compound & space group & system & method & remark & e²Qq/h of ¹¹⁵In [MHz] & Voronoi spin population of the atom [electrons] \\
\hline
bixbyite indium(III) oxide & - & gallium-on-indium substitution complexed with a nitrogen-on-oxygen substitution ($\mathrm{Ga_{In}}$–$\mathrm{N_{O}}$), charge 0, spin 1/2, on the In site with 6 O at a mean 2.19 Å, about C1 symmetry, nucleus: In with 5 O at 2.17 to 2.21 Å and 1 N at 2.25 Å, 2.25 Å from the atom with the most spin & r2SCAN on HSE06 geometries & - & 154 & -0.003 \\
InGaZnO$_4$ (IGZO) & P2/m & cobalt-on-gallium substitution ($\mathrm{Co_{Ga}}$), Ga and Zn ordered in rows, charge -1, spin 3/2, about Cs symmetry, nucleus: In with 6 O at 2.15 to 2.22 Å, 3.6 Å from the atom with the most spin, mean of 2 alike & r2SCAN on HSE06 geometries & - & 151 & 0.001 \\
C & Fd-3m & In on C's site, charge +1, spin 1, about C3v symmetry, nucleus: In with 12 C at 1.88 to 2.59 Å, part of the defect, 1.93 Å from the atom with the most spin & DD-PBE0 on HSE06 geometries & - & -733 & 0.147 \\
β-gallium(III) oxide & C2/m & indium-on-gallium substitution complexed with a magnesium-on-gallium substitution ($\mathrm{In_{Ga}}$–$\mathrm{Mg_{Ga}}$), charge +1, spin 1, on the Ga site with 6 O at a mean 2.00 Å and the Ga site with 6 O at a mean 2.00 Å, about C1 symmetry, nucleus: In with 6 O at 2.07 to 2.20 Å, part of the defect, 3.66 Å from the atom with the most spin & DD-PBE0 on HSE06 geometries & - & 117 & 0.000 \\
wurtzite gallium(III) nitride & P6$_3$mc & indium-on-gallium substitution complexed with a magnesium-on-gallium substitution ($\mathrm{In_{Ga}}$–$\mathrm{Mg_{Ga}}$), charge 0, spin 1/2, about C1 symmetry, nucleus: In with 4 N at 2.07 to 2.13 Å, part of the defect, 4.6 Å from the atom with the most spin & r2SCAN on HSE06 geometries & may not be the lowest state of this charge; the cell is far too small for this state; sensitive to the k-mesh & -90.6 & 0.000 \\
monoclinic hafnia & - & indium-on-hafnium substitution complexed with a niobium-on-hafnium substitution ($\mathrm{In_{Hf}}$–$\mathrm{Nb_{Hf}}$), charge -1, spin 1/2, about C1 symmetry, nucleus: In with 7 O at 2.12 to 2.39 Å, part of the defect, 3.84 Å from the atom with the most spin & r2SCAN on HSE06 geometries & - & -68.7 & 0.005 \\